adsorbed SiH$_4$ on a fluorinated monoclinic HfO$_2$ ($\bar{1}$11) surface carrying 18.3 F atoms per nm² (associative (non-dissociative) adsorption at 0.76 nm⁻²) was studied in r²SCAN+rVV10 (remark: the surface is metastable, as it has a lower form), where its net Bader charge on the adsorbate equals 0.07 e and its vacuum level shift on adsorption equals -0.33 eV.
Within r2SCAN, glide on (111) with slip vector 1/2[1$\bar{1}$0] in C (space group Fd$\bar{3}$m) (shuffle-set slip, in-plane biaxial strain of −2% (negative = compressive)) is found to have a slip vector length of 2.467 Å.
the aqueous equilibrium [In(HO2)(H2O)5]²⁺ + HO2⁻ ⇌ [In(HO2)2(H2O)5]⁺ (ligand, in any protonation state: peroxide) was studied in PBE0-D3(BJ)/SMD//B3LYP-D4 with no outer waters (remark: the same calculation in ωB97M-V/SMD missed its lab check; the method's mean absolute error on like measurements is 8.8 log units), where its log10 of the binding constant at 25 °C equals 11.6.
A $\mathrm{Si_{i}}$-$\mathrm{B_{Si}}$ pair in Si (charge 0, spin 1/2, about Cs symmetry, nucleus: Si with 4 Si at 2.32 to 2.35 Å, 6.67 Å from the atom with the most spin) was studied in HSE06 (remark: this charge is never the stable one), where its net spin on the atom (in its Voronoi cell) equals 0.021 electrons, its net s spin on the atom (in its PAW sphere) equals 0.002 electrons, its net p spin on the atom (in its PAW sphere) equals 0.004 electrons and its net d spin on the atom (in its PAW sphere) equals 0.002 electrons.
The band of the C-N stretch of N bonded to C and Mo (mixed with the skeletal bend at C bonded to three C and N; Mo-N stretch of N bonded to C and Mo; one mode per cell) at the reacting site after the step O-H* + Mo(NtBu)2(NMe2)2 → O-Mo(NtBu)2(NMe2)* + HNMe2 on α-cristobalite SiO$_2$(101) surface with 4.9 single silanol groups per nm² (slab model with a cell area of 1.6 nm²) was studied in rev-vdW-DF2 (remark: the product may have lower forms), where its mean length of the stretching bonds equals 1.448 Å.
Within harmonic transition-state theory on optB88-vdW//rev-vdW-DF2, the reaction SiIOC(CH3)(CHC(CH3)(O))* → acac* + SiI* on Si-terminated CoSi2(111) (acac: acetylacetonate) (remark: the same calculation in rev-vdW-DF2 missed its lab check on barriers) is found to have a log10 of the forward rate constant in s⁻¹ (200 °C) of 0.1, a log10 of the forward rate constant in s⁻¹ (300 °C) of 2.4, a log10 of the forward rate constant in s⁻¹ (400 °C) of 4.1 and a log10 of the backward rate constant in s⁻¹ (300 °C, per site at unit coverages) of 4.1.
A surface Mo atom (bonded to O and 10 Mo, and to S of the adsorbate; 1.1 Å below the adsorbate-free surface's top heavy atom) beside reacted MeSH (split into CH3S (on Mo) and H (on Mo)) on Mo(110)-(2×1) with 0.5 ML of O in threefold hollow sites (adsorbate coverage of 0.89 per nm²) was studied in r²SCAN on r²SCAN+rVV10 geometries (remark: other products may be lower), where its Bader charge of Mo (ground state) equals 0.54 e and its Bader charge of Mo (with the core hole, counting its charge) equals 0.08 e.
Within r2SCAN, the 24 Zn atoms in low-density a-InGaZnO$_4$ (ρ = 4.75 g/cm³) (sample 4, generated by quenching, no defect introduced) (remark: such values missed their lab check; a learned potential made the glass) is found to have a mean size of the quadrupole coupling C_Q of ⁶⁷Zn (over all) of 27.0 MHz and a mean size of the quadrupole coupling C_Q of ⁶⁷Zn (over the 22 bonded to 4 O) of 25.0 MHz.